First-principles data

Crystal, Case, Functional, Remark, Result
"aqueous conversion of [BiCl(OH)(H2O)4]⁺ (pentagonal pyramidal, singlet) to [BiCl(OH)(H2O)2]⁺ (seesaw, singlet)", balanced by liquid water, LC-ωPBE-D3(BJ)/SMD//B3LYP-D4 with no outer waters, not checked against measurements, standard-state Gibbs free energy change (25 °C) -12.0 kJ mol⁻¹
"hydroxylated β-Ga2O3(010), with 5.8 terminal OH and 5.8 bridging OH per nm²", "reaction O-H* + O-GaMe2* → (O)2GaMe* + CH4 (later ligand exchange; following O-H* + GaMe3 → O-GaMe2* + CH4; the grafted Ga is bonded to one O and one OH of the surface), 1.37 nm² cell", r2SCAN+rVV10, this method missed its lab check on barriers, Ea 0.78 eV; reverse activation barrier measured from the adsorbed final state 1.24 eV
"InGaZnO4 (amorphous, low density, 4.75 g/cm³)", "Zn atom (neighbours O at 1.78, 1.79 and 2.34 Å; nearest metal In at 2.96 Å; 2.69 Å from the defect) at an O vacancy (charge +1; the missing O was bonded to 2 In and 1 Zn; nearest metals In at 2.0 Å, In at 2.5 Å, Zn at 2.7 Å, Ga at 3.3 Å and In at 3.6 Å)", r²SCAN, a learned potential made the glass; this form is never the stable one in HSE06, s-projected atomic spin population (PAW sphere) -0.007 electrons; atomic p spin population (PAW sphere) 0.008 electrons; local d spin magnetization in the PAW sphere 0.027 electrons
H_i close to the Si(001)–Si3N4 boundary, "7.2 Å into the Si from interface 1, bonded to 2 Si at charge +1, bonded to 1 Si at charge -1", TASK, one site in one model; shallow levels aren't counted, stable charge state q for EF = EV (Si) 1 e; equilibrium defect charge for the Fermi level at EC of Si -1 e